Computed values

SiGe in Pmma (+2% (010) biaxial strain) was studied in PBEsol, where its energy relative to the unstrained cell equals 9.574 meV/atom and its mean in-plane stress, positive in tension equals 3.410 GPa.